compound & symmetry & system & theory & result \\
\hline
monoclinic NbZr₂Ta₃N₃ & Cm, monoclinic & (001) plane strained biaxially by +1.5%, remaining dimensions unchanged & r²SCAN & mean distance to the nearest neighbour 2.194 Å; shortest distance from Nb to its first shell of neighbours 2.226 Å; longest distance from Nb to its first shell of neighbours 2.232 Å \\
ScBiSe₂Te & - & 2D sheet & PBEsol & mean distance to the nearest neighbour 2.754 Å; height between the outermost atoms 6.953 Å; lattice constant a 4.053 Å; lattice constant b 7.114 Å; mean distance from the Sc site to its 6 nearest neighbours 2.840 Å \\
trigonal ordered Sn₀.₂₅Ge₀.₇₅ & P3m1, trigonal & +1.5% [11̄00]/[112̄0] shear strain & PBEsol & mean distance to the nearest neighbour 2.520 Å; shortest distance from Sn to its first shell of neighbours 2.592 Å; longest distance from Sn to its first shell of neighbours 2.662 Å \\
hexagonal NbN & P6₃/mmc, hexagonal & using the HfN cell parameters & r²SCAN & mean distance to the nearest neighbour 2.259 Å; mean distance from the Nb site to its 6 nearest neighbours 2.259 Å \\